DFT results

Task: estimate the r²SCAN result for a (001)-oriented KGeH3 surface in Pnma, No. 62.
Answer: surface formation energy 0.18 J m⁻²

Q: What does r²SCAN give for a (30-31)-oriented Nb3VBe4B4 surface in P-6m2, No. 187?
A: The surface formation energy is 3.50 J m⁻².

Q: What does r²SCAN give for a (100)-oriented Ag4TeO5 surface in C2/c, No. 15 (remark: may be polar)?
A: The surface formation energy is 0.57 J m⁻².

Task: estimate the r²SCAN result for a (11-20)-oriented Ti2Fe3Al surface in P63/mmc, No. 194.
Answer: surface formation energy 2.45 J m⁻²

Q: What does r²SCAN give for a (11-20) slab of niccolite (NiAs) (NM calculation)?
A: The surface formation energy is 0.84 J m⁻².

Task: estimate the r²SCAN result for a (110)-oriented antifluorite Rh2As surface.
Answer: surface formation energy 1.64 J m⁻²

Q: What does r²SCAN+U give for a (0001)-oriented CrMoO3 surface in P-3, No. 147?
A: The surface formation energy is 1.71 J m⁻².

Task: estimate the r²SCAN+rVV10 result for a (01-15)-oriented Ac2MgAgSbAs2 surface in R3m, No. 160 (remark: may be polar).
Answer: surface formation energy 0.68 J m⁻²